Calculated properties

compound; space group; system; method; result
K2NiF4-type Ca2SiO4; I4/mmm, #139; Mn atom occupying a Si lattice site (Mn_Si), 1 in 5; HSE06; "computed largest gap near E_F 3.845 eV; computed E_LUMO − E_HOMO 3.845 eV; M_tot per cell 3 Bohr magnetons; maximum local spin moment 2.612 Bohr magnetons"
Sr2ZrSnO6; P21/c, #14; In atom occupying a Sn lattice site (In_Sn), 1 in 4; r²SCAN; "computed largest gap near E_F 4.617 eV; computed E_LUMO − E_HOMO 0.000 eV"
MoPt2Si3; Pmc21, #26; In atom occupying a Si lattice site (In_Si) (next to 1 Mo, 5 Pt and 2 Si), 1 in 12; HSE06; DOS near E_F (about ±0.4 eV) 0.155 states/eV per atom
Y3PdZn3Si2; P-62m, #189; -; PET-OMat-S (machine-learned potential); lowest optical-branch frequency at the BZ center (negative for an imaginary mode) 109.0 1/cm